MoO2Cl2 adsorbed on bare W(110), coverage 0.88 per nm², intact
functional: rev-vdW-DF2
remark: partly dissociated, with a bond stretched by over 18%; at best metastable, as a reacted form is lower in r2SCAN+rVV10
shortest Mo_ads–W_surf bond distance: 2.38 Å